First-principles data

Task: estimate the transition-state theory on HSE06-D3(BJ)//r²SCAN+rVV10 result for the reaction Si-H* + AlCl3 → Si-AlCl2* + HCl (ligand exchange on a hydrogen-ended surface) on H-terminated Si0.5Ge0.5(100)-(2×1) with one H per dimer atom (1.22 nm² cell) (remark: not checked against measurements; one random arrangement of the alloy; the products lie above the transition state).
Answer: log10(k/s⁻¹) from the adsorbed state at 400 °C 3.0

Q: What does HSE06 (partly with r²SCAN force constants) + T-matrix give for a P dopant on an Al site in α-alumina (R-3c, rhombohedral) (charge -2, P relaxed off the site) (remark: not checked against measurements; the defect's scattering is probably a little low; a charged defect's resonance can depend on the cell's size)?
A: The lowest resonant phonon-scattering frequency, sharp or broad, from the scattering phase shifts is 3.2 THz.

Q: What does r²SCAN+rVV10 give for the SnS-type PbSe monolayer (in a form with no polar shift, on the polar form's lattice) (remark: not checked against measurements; it has no polar well)?
A: The energy relative to the polar phase is 0.00 meV per 4-atom cell.

Task: estimate the PBEsol on HSE06 geometries result for a C dopant on a N site next to a Mg dopant on an Al site in wurtzite aluminum nitride (P6_3mc, hexagonal) (charge +1, spin 1/2, about C1 symmetry, nucleus: Al with 3 N at 1.85 to 1.90 Å and 1 C at 2.25 Å, 2.25 Å from the atom with the most spin) (remark: this charge is never the stable one; the isotropic part lacks core polarization).
Answer: isotropic component of the aluminum-27 hyperfine interaction 31.8 MHz and ²⁷Al dipolar hyperfine coupling b (A_∥ = a_iso + 2b) 6.42 MHz

Task: estimate the optB86b-vdW on r²SCAN geometries result for vacancy-mediated Pd diffusion in molybdenum disilicide (I4/mmm, tetragonal) (on Mo's site, paired with a vacancy of Mo) (remark: the same calculation in r2SCAN missed its lab check; may not be converged with the cell's size; an upper bound).
Answer: E_a for diffusion at constant c_v 5.60 eV

Q: What does rev-vdW-DF2 give for MoO2(acac)2 on Mo(321) with 5.4 Al/nm² preadsorbed (1.67 nm² cell, acac: acetylacetonate) (remark: this method missed its lab check on clean surfaces; an adsorbed state may be short-lived; the clean surface was searched harder than the layer)?
A: The shift in adsorption energy vs. the clean surface (positive if weaker) is 1.08 eV.

Q: What does r²SCAN on HSE06 geometries give for Os on Si's site in alpha-quartz SiO2 (P3221) (charge -1, spin 3/2, about C2 symmetry, nucleus: O with 2 Si at 1.61 Å, 4.44 Å from the atom with the most spin, mean of 2 alike) (remark: in a test radical the isotropic part was over 25% off the all-electron value)?
A: The Fermi contact hyperfine coupling a_iso of ¹⁷O is -0.39 MHz and the electron–nuclear dipolar coupling constant T for ¹⁷O (A∥ = A_iso + 2T) is -0.16 MHz.

Task: estimate the LAK on r²SCAN geometries result for an O atom (bonded to 3 In and 1 Ga at 1.84 to 2.48 Å) in amorphous oxide with a metal composition of In:Ga:Zn = 3:1:1 (defect-free, quenched sample 5) (remark: such values missed their lab check; a learned potential made the glass).
Answer: ¹⁷O QCC (C_Q) 3.07 MHz

Task: estimate the r²SCAN ΔSCF on r²SCAN+rVV10 geometries result for a surface Si atom (bonded to H, 4 Ni and Si; 0.1 Å above the adsorbate-free surface's top heavy atom) beside intact adsorbed AlHMe2 on clean NiSi(010) slab (Miller indices referred to the Pnma cell with b shortest) (coverage 0.89 per nm²) (remark: its lab check passed, but had no case like this; the thin slab distorts; the surface is metastable, as it has a lower form; partly dissociated, with a bond stretched by over 18%; at best metastable, as a reacted form is lower).
Answer: Si 2p3/2 binding energy (referenced to the Fermi level, calibrated to one measured line) 99.46 eV, Si 2p3/2 binding energy shift relative to the substrate peak -0.10 eV, Si 2p3/2 initial-state shift vs. the substrate line -0.19 eV and final-state contribution to the Si 2p3/2 core-level shift relative to the substrate peak 0.09 eV

Q: What does r²SCAN on r²SCAN+rVV10 geometries give for a free film of body-centred tetragonal (P42/mnm) ZnO (bare, from bulk and surface energies alone) (remark: the same calculation in r2SCAN+rVV10 missed its lab check; rough under about 2 nm)?
A: The thickness below which it is more stable than the wurtzite (P63mc) phase (at that phase's density) is 1.6 nm.

Q: What does r²SCAN+rVV10 give for one He atom in amorphous-phase Y2Si2O7 (at one cell's bottleneck, in a ring of 3 Y, 1 Si and 4 O atoms, centred 1.77 Å from the nearest atom of the undisturbed glass, closest contact He to O 2.12 Å) (remark: a learned potential made the glass; bonds of the glass change)?
A: The length of the activated jump is 4.5 Å, the maximum net host-atom displacement Δr_max for the jump is 0.2 Å, the energy barrier for that single jump from its higher-energy side at coarser settings is 0.63 eV and the migration energy E_m for that individual jump from its deeper side, computed with coarser settings is 0.82 eV.

Q: What does CCSD(T)//ωB97X-D3(BJ) give for the gas-phase dissociative ionization e⁻ + Se(NH2)(OtBu) → Se(NH2)⁺ + OtBu + 2 e⁻ (remark: not checked against measurements)?
A: The reaction threshold energy from thermochemistry at 0 K is 10.88 eV.

Q: What does PBEsol ΔSCF on r²SCAN+rVV10 geometries give for a surface O atom (bonded to H and Hf, and to Ge of the adsorbate; 0.1 Å below the adsorbate-free surface's top heavy atom; one of 2 alike) beside intact adsorbed GeCl4 on amorphous HfO2 surface with OH at an areal density of 6.7 nm⁻² (coverage 0.84 per nm²) (remark: its lab check passed, but had no case like this; one small patch, and a learned potential made the glass; at best metastable, as a reacted form is lower)?
A: The O 1s binding energy (referenced to the vacuum level of the adsorbate-free surface, calibrated to one measured line) is 536.65 eV and the O 1s binding energy shift relative to the substrate peak is 2.14 eV.

Task: estimate the r2SCAN meta-GGA result for vacancy-mediated Bi diffusion in niobium trialuminide (I4/mmm, tetragonal) (on Al's site, paired with a vacancy of Al) (remark: this method missed its lab check).
Answer: E_a for diffusion at constant c_v 0.31 eV

Q: What does r²SCAN+rVV10 give for the reaction ZnEt* → Zn* + Et* (further dissociation; following ZnEt2 → ZnEt* + Et*; the grafted Zn is bonded to three Co of the surface) on bare Co(0001) (0.84 nm² cell) (remark: not checked against measurements)?
A: The reaction energy (ΔE_rxn) is 0.23 eV and the energy of reaction to the product, lowest-energy site found is 0.12 eV.

Q: What does r²SCAN+rVV10 give for a wurtzite Al0.67Sc0.33N(0001) thin-film capacitor with its top and bottom Pt(111) electrodes shorted together (8 cation planes thick, ordered alloy with zigzag chains of the rarer cation, fcc Pt strained to fit the film, abrupt single-domain model, with Sc in place of all the outermost cations at its top interface, polarized toward the top interface) (remark: the same calculation in HSE06 missed its lab check)?
A: The conduction-band offset from the electrode Fermi level (P away from the interface) is 1.96 eV, the E_C − E_F at the interface that the polarisation points towards is 3.07 eV, the φ_Bp at the interface where P points from the electrode into the film is 1.45 eV and the Schottky barrier for holes Φ_Bp (P toward the contact) is 0.34 eV.